Calculated properties

Q: What does DFT (r2SCAN) give for Na2CdPdF6 (space group P2_1/c)?
A: The me* (DOS) is 21 m_e, the effective density of states in the conduction band at 300 K is 2.5e+21 per cm³, the energy separation between the two lowest conduction bands is 0.00 eV, the hole effective mass mp* is 19 m_e, the hole density-of-states effective mass is 17 m_e and the valence band effective density of states Nv at 300 K is 1.7e+21 per cm³.

Q: What does r2SCAN+rVV10 give for RbAgLaBr5 (space group C2/c)?
A: The me* (DOS) is 28 m_e, the effective density of states in the conduction band at 300 K is 3.6e+21 per cm³, the energy separation between the two lowest conduction bands is 0.00 eV, the hole effective mass mp* is 3.8 m_e, the hole density-of-states effective mass is 3.0 m_e and the valence band effective density of states Nv at 300 K is 1.3e+20 per cm³.

Task: estimate the DFT (r2SCAN) result for La2Si3O9 (space group P6_3/m).
Answer: me* (DOS) 2.8 m_e, effective density of states in the conduction band at 300 K 1.2e+20 per cm³, energy separation between the two lowest conduction bands 0.06 eV, hole effective mass mp* 3.8 m_e, hole density-of-states effective mass 5.8 m_e and valence band effective density of states Nv at 300 K 3.5e+20 per cm³

Task: estimate the r2SCAN+U result for Sn2MoO6 (space group P321).
Answer: me* (DOS) 0.35 m_e, effective density of states in the conduction band at 300 K 5.3e+18 per cm³, energy of the next same-spin conduction band above the lowest conduction band 0.08 eV, hole effective mass mp* 11 m_e, hole density-of-states effective mass 13 m_e and valence band effective density of states Nv at 300 K 1.2e+21 per cm³

Task: estimate the r2SCAN+rVV10 result for Tl2Pb3US6 (space group C2/m).
Answer: me* (DOS) 2.9 m_e, effective density of states in the conduction band at 300 K 1.2e+20 per cm³, energy of the next same-spin conduction band above the lowest conduction band 0.00 eV, hole effective mass mp* 22 m_e, hole density-of-states effective mass 17 m_e and valence band effective density of states Nv at 300 K 1.7e+21 per cm³

Q: What does r2SCAN+rVV10 give for YAuTe2 (space group P-42_1m)?
A: The me* (DOS) is 0.30 m_e, the effective density of states in the conduction band at 300 K is 4.1e+18 per cm³, the energy separation between the two lowest conduction bands is 0.86 eV, the hole effective mass mp* is 0.36 m_e, the hole density-of-states effective mass is 0.61 m_e and the valence band effective density of states Nv at 300 K is 1.2e+19 per cm³.

Q: What does r2SCAN+rVV10 give for C8H12FeN2O4S (space group Pmc2_1)?
A: The me* (DOS) is 16 m_e, the effective density of states in the conduction band at 300 K is 1.6e+21 per cm³, the energy of the next same-spin conduction band above the lowest conduction band is 0.00 eV, the hole density-of-states effective mass is 26 m_e, the valence band effective density of states Nv at 300 K is 3.4e+21 per cm³ and the E(VB) − E(VB−1) in the spin channel of the valence-band maximum is 0.00 eV.

Q: What does r2SCAN+rVV10 give for C16H18BrNO4 (space group P2_1)?
A: The me* (DOS) is 11 m_e, the effective density of states in the conduction band at 300 K is 8.8e+20 per cm³, the energy separation between the two lowest conduction bands is 0.10 eV, the hole effective mass mp* is 11 m_e, the hole density-of-states effective mass is 6.3 m_e and the valence band effective density of states Nv at 300 K is 4e+20 per cm³.

Q: What does r2SCAN+rVV10 give for Tl3Pu3TiS8 (space group R-3m)?
A: The me* (DOS) is 0.72 m_e, the effective density of states in the conduction band at 300 K is 1.5e+19 per cm³, the energy of the next same-spin conduction band above the lowest conduction band is 0.23 eV, the hole effective mass mp* is 2.2 m_e, the hole density-of-states effective mass is 2.4 m_e and the valence band effective density of states Nv at 300 K is 9.5e+19 per cm³.

Q: What does DFT (r2SCAN) give for Na3MnTi2S6 (space group P-1)?
A: The me* (DOS) is 2.7 m_e, the effective density of states in the conduction band at 300 K is 1.1e+20 per cm³, the energy of the next same-spin conduction band above the lowest conduction band is 0.05 eV, the hole effective mass mp* is 2.6 m_e, the hole density-of-states effective mass is 6.9 m_e and the valence band effective density of states Nv at 300 K is 4.6e+20 per cm³.

Q: What does DFT (r2SCAN) give for LuAgSe2 (space group P-3m1)?
A: The me* (DOS) is 3.0 m_e, the effective density of states in the conduction band at 300 K is 1.3e+20 per cm³, the energy separation between the two lowest conduction bands is 1.37 eV, the hole effective mass mp* is 0.42 m_e, the hole density-of-states effective mass is 0.79 m_e and the valence band effective density of states Nv at 300 K is 1.8e+19 per cm³.

Q: What does DFT (r2SCAN) give for Pa2O5 (space group C2/c)?
A: The me* (DOS) is 9.1 m_e, the effective density of states in the conduction band at 300 K is 6.9e+20 per cm³, the energy separation between the two lowest conduction bands is 0.00 eV, the hole effective mass mp* is 0.83 m_e, the hole density-of-states effective mass is 1.1 m_e and the valence band effective density of states Nv at 300 K is 2.8e+19 per cm³.

Q: What does r2SCAN+rVV10 give for RbBr2Cl (space group R3m)?
A: The me* (DOS) is 2.9 m_e, the effective density of states in the conduction band at 300 K is 1.2e+20 per cm³, the energy separation between the two lowest conduction bands is 3.66 eV, the hole effective mass mp* is 2.2 m_e, the hole density-of-states effective mass is 6.2 m_e and the valence band effective density of states Nv at 300 K is 3.9e+20 per cm³.

Q: What does DFT (r2SCAN) give for CsMoHP2O9 (space group P21/c)?
A: The me* (DOS) is 10 m_e, the effective density of states in the conduction band at 300 K is 8.1e+20 per cm³, the energy separation between the two lowest conduction bands is 0.00 eV, the hole effective mass mp* is 7.3 m_e, the hole density-of-states effective mass is 6.9 m_e and the valence band effective density of states Nv at 300 K is 4.5e+20 per cm³.

Q: What does r2SCAN+rVV10 give for BaLaCuTeSe2 (space group Pnma)?
A: The me* (DOS) is 0.91 m_e, the effective density of states in the conduction band at 300 K is 2.2e+19 per cm³, the energy separation between the two lowest conduction bands is 0.20 eV, the hole effective mass mp* is 1.3 m_e, the hole density-of-states effective mass is 1.6 m_e and the valence band effective density of states Nv at 300 K is 5.1e+19 per cm³.

Q: What does DFT (r2SCAN) give for Li2PbGeSe2S2 (space group C2)?
A: The me* (DOS) is 1.5 m_e, the effective density of states in the conduction band at 300 K is 4.5e+19 per cm³, the energy separation between the two lowest conduction bands is 0.41 eV, the hole effective mass mp* is 0.68 m_e, the hole density-of-states effective mass is 1.4 m_e and the valence band effective density of states Nv at 300 K is 4.2e+19 per cm³.

Q: What does r2SCAN+U give for ErCrO4 (space group I4_122)?
A: The me* (DOS) is 6.0 m_e, the effective density of states in the conduction band at 300 K is 3.7e+20 per cm³, the energy of the next same-spin conduction band above the lowest conduction band is 0.26 eV, the absolute energy difference between the majority- and minority-spin conduction band edges is 0.66 eV, the hole effective mass mp* is 4.9 m_e and the hole density-of-states effective mass is 7.5 m_e.

Task: estimate the DFT (r2SCAN) result for Cs2RbSrF5 (space group Immm).
Answer: me* (DOS) 0.52 m_e, effective density of states in the conduction band at 300 K 9.4e+18 per cm³, energy separation between the two lowest conduction bands 1.06 eV, hole effective mass mp* 12 m_e, hole density-of-states effective mass 24 m_e and valence band effective density of states Nv at 300 K 3e+21 per cm³

Q: What does r2SCAN+rVV10 give for C12H12F6N4Si (space group P-1)?
A: The me* (DOS) is 3.3 m_e, the effective density of states in the conduction band at 300 K is 1.5e+20 per cm³, the energy separation between the two lowest conduction bands is 0.69 eV, the hole effective mass mp* is 7.7 m_e, the hole density-of-states effective mass is 10 m_e and the valence band effective density of states Nv at 300 K is 8.1e+20 per cm³.

Task: estimate the r2SCAN+rVV10 result for C6H14N8O2 (space group C2/c).
Answer: me* (DOS) 10 m_e, effective density of states in the conduction band at 300 K 8.4e+20 per cm³, energy separation between the two lowest conduction bands 0.00 eV, hole effective mass mp* 9.8 m_e, hole density-of-states effective mass 11 m_e and valence band effective density of states Nv at 300 K 9.4e+20 per cm³

Task: estimate the DFT (r2SCAN) result for Mg3N2 (space group R-3c).
Answer: me* (DOS) 0.21 m_e, effective density of states in the conduction band at 300 K 2.4e+18 per cm³, energy separation between the two lowest conduction bands 3.09 eV, hole effective mass mp* 0.92 m_e, hole density-of-states effective mass 1.9 m_e and valence band effective density of states Nv at 300 K 6.8e+19 per cm³

Q: What does DFT (r2SCAN) give for KTaV2O8 (space group Pnma)?
A: The me* (DOS) is 4.9 m_e, the effective density of states in the conduction band at 300 K is 2.7e+20 per cm³, the energy separation between the two lowest conduction bands is 0.00 eV, the hole effective mass mp* is 11 m_e, the hole density-of-states effective mass is 16 m_e and the valence band effective density of states Nv at 300 K is 1.6e+21 per cm³.

Task: estimate the DFT (r2SCAN) result for Na2Sm2Ti3O10 (space group I4/mmm).
Answer: me* (DOS) 1.2 m_e, effective density of states in the conduction band at 300 K 3.1e+19 per cm³, energy separation between the two lowest conduction bands 0.16 eV, hole effective mass mp* 3.0 m_e, hole density-of-states effective mass 4.8 m_e and valence band effective density of states Nv at 300 K 2.7e+20 per cm³

Task: estimate the DFT (r2SCAN) result for NaRaSc(BO3)2 (space group R-3).
Answer: me* (DOS) 0.75 m_e, effective density of states in the conduction band at 300 K 1.6e+19 per cm³, energy separation between the two lowest conduction bands 0.49 eV, hole effective mass mp* 1.8 m_e, hole density-of-states effective mass 2.5 m_e and valence band effective density of states Nv at 300 K 1e+20 per cm³

Task: estimate the DFT (r2SCAN) result for Ba2P6O17 (space group P2_1/c).
Answer: me* (DOS) 0.58 m_e, effective density of states in the conduction band at 300 K 1.1e+19 per cm³, energy separation between the two lowest conduction bands 0.25 eV, hole effective mass mp* 35 m_e, hole density-of-states effective mass 18 m_e and valence band effective density of states Nv at 300 K 1.9e+21 per cm³

Q: What does DFT (r2SCAN) give for BiCuS2 (space group Pm)?
A: The me* (DOS) is 0.75 m_e, the effective density of states in the conduction band at 300 K is 1.6e+19 per cm³, the energy separation between the two lowest conduction bands is 1.33 eV, the hole effective mass mp* is 0.81 m_e, the hole density-of-states effective mass is 1.8 m_e and the valence band effective density of states Nv at 300 K is 5.8e+19 per cm³.

Task: estimate the r2SCAN+U+rVV10 result for C12H22Cl2CoN2O12 (space group P-1).
Answer: me* (DOS) 14 m_e, effective density of states in the conduction band at 300 K 1.3e+21 per cm³, energy of the next same-spin conduction band above the lowest conduction band 0.00 eV, absolute energy difference between the majority- and minority-spin conduction band edges 0.00 eV, hole effective mass mp* 50 m_e and hole density-of-states effective mass 11 m_e

Task: estimate the r2SCAN+rVV10 result for Cs3Eu2Cl9 (space group P-3m1).
Answer: me* (DOS) 3.1 m_e, effective density of states in the conduction band at 300 K 1.4e+20 per cm³, energy of the next same-spin conduction band above the lowest conduction band 0.15 eV, absolute energy difference between the majority- and minority-spin conduction band edges 4.04 eV, hole effective mass mp* 3.0 m_e and hole density-of-states effective mass 3.5 m_e

Task: estimate the DFT (r2SCAN) result for FrTlF3 (space group Fm-3m).
Answer: me* (DOS) 1.8 m_e, effective density of states in the conduction band at 300 K 6.2e+19 per cm³, energy separation between the two lowest conduction bands 3.26 eV, hole effective mass mp* 1.0 m_e, hole density-of-states effective mass 3.4 m_e and valence band effective density of states Nv at 300 K 1.6e+20 per cm³

Task: estimate the r2SCAN+rVV10 result for Ag2MnSiSe4 (space group I-42m).
Answer: me* (DOS) 0.24 m_e, effective density of states in the conduction band at 300 K 2.9e+18 per cm³, energy of the next same-spin conduction band above the lowest conduction band 0.88 eV, hole effective mass mp* 1.5 m_e, hole density-of-states effective mass 3.8 m_e and valence band effective density of states Nv at 300 K 1.9e+20 per cm³

Q: What does r2SCAN+rVV10 give for Ra3TiS5 (space group I4/mcm)?
A: The me* (DOS) is 2.3 m_e, the effective density of states in the conduction band at 300 K is 9e+19 per cm³, the energy separation between the two lowest conduction bands is 0.20 eV, the hole effective mass mp* is 1.1 m_e, the hole density-of-states effective mass is 2.2 m_e and the valence band effective density of states Nv at 300 K is 8.2e+19 per cm³.

Task: estimate the DFT (r2SCAN) result for Zn2MnN3 (space group Cmc2_1).
Answer: me* (DOS) 2.7 m_e, effective density of states in the conduction band at 300 K 1.1e+20 per cm³, energy of the next same-spin conduction band above the lowest conduction band 0.17 eV, hole effective mass mp* 2.2 m_e, hole density-of-states effective mass 3.6 m_e and valence band effective density of states Nv at 300 K 1.7e+20 per cm³